C15H12Cl2N2O2 (space group P-1, No. 2) / HSE06 / calculated band gap E_g 3.47 eV